DFT (PBEsol) run on PbSi5GeC5 (space group Cm) finished: ΔEf = 0.38 eV atom⁻¹
MACE-MPA-0+D3(BJ) (machine-learned potential) run on In2AlGaO6 (space group Cm) finished: bulk modulus B0 = 138 GPa
DFT (PBE) run on Ge3N4 (space group I-43d), gallium atom occupying a germanium lattice site (GaGe), 1 out of 12 finished: energy of substitution = 0.52 eV
r2SCAN+D3(BJ) run on Mo4S3Se4Te (space group Pm) finished: length of lattice vector a = 5.669 Å, b-axis lattice constant = 3.279 Å, cell parameter along the c axis = 12.93 Å